First-principles data

VCrGe2O8 in Imm2 by LAK (remark: doubtful: it includes the strain energy of another functional's geometry) => energy of mixing from CrGeO4 and VGeO4 in the I41md structure 1.309 meV/atom